With r2SCAN, against HSE06's band edges, we obtain for the point defect H_i in La4Er2O9 (C2/m) an E_f(H_i⁺) at the VBM referenced to H2(g) of -2.02 eV.